First-principles data

* B2CuF8Rb (R-3): DFT (r2SCAN) volume 13.4 Å3/atom
* BrHg3ITe2 (C2/m): r2SCAN+rVV10 shifted to the HSE06 gap theoretical absorption edge offset above Eg 0.41 eV, absorption threshold for vertical transitions at α = 10 μm⁻¹ 2.87 eV, direct absorption coefficient at 589 nm 0.00 per μm, ideal solar cell efficiency η (thickness L = 0.5 μm, direct absorption) 11.6 %
* CsFeCl3·2H2O (Pcca): r2SCAN+U highest spin moment in any atom-centred sphere 3.49 Bohr magnetons, relative energy of the lowest-lying non-altermagnetic spin structure (lowest altermagnet taken as zero) -0.1 meV per magnetic atom
* RbK2AlF6 (rubidium potassium aluminum fluoride) (P2_1/c): DFT (r2SCAN) mean Bader basin volume V_Bader of Rb 24.9 Å³, mean Bader basin volume V_Bader of K 19.8 Å³, mean Bader basin volume V_Bader of Al 3.0 Å³, mean Bader basin volume V_Bader of F 16.0 Å³
* Nb3CrMn2 (P4/mmm): DFT (r2SCAN) (remark: metallic, and in good metals electrons carry most of the heat) K/G 2.25, speed of sound (longitudinal) 6.34 km s⁻¹, speed of sound (transverse waves) 3.35 km s⁻¹, average elastic wave velocity vm 3.75 km s⁻¹, Debye temp. 458 K, κL,min 1.2 W/m·K
* intermetallic Y2MgIr4Sn3 (P-4m2): DFT (r2SCAN) formation enthalpy -0.58 eV/atom
* intermetallic Ta2MoCo9 (P4/mmm): DFT (r2SCAN) mean ε2 over 800–2500 nm (interband only, no Drude term) 34
* C16H20N2O2 (P1): r2SCAN+rVV10 energy above hull (E_hull) 133 meV/atom, cohesive energy per atom 4.82 eV/atom, crystallographic density Dx 1.37 g cm⁻³
* BiCoRuO6 (bismuth cobalt ruthenium oxide) (P312): r2SCAN+U CIELAB lightness L* 58, colour parameter a* 12, CIE 1976 b* coordinate 7, C* 14
* intermetallic Hf2AuAl2 (P4/mbm): DFT (r2SCAN) bulk resistivity times mean free path along the axis where the product is largest 65.6 ×10⁻¹⁶ Ω m²
* CsBiHgBr6 (P312): hybrid DFT (HSE06) theoretical smallest direct gap 3.64 eV, theoretical Eg (with SOC) 3.18 eV, theoretical SOC-corrected minimum direct gap 3.21 eV
* intermetallic La2ScAl (P2_1/m): DFT (r2SCAN) DOS(EF) 1.11 per eV per atom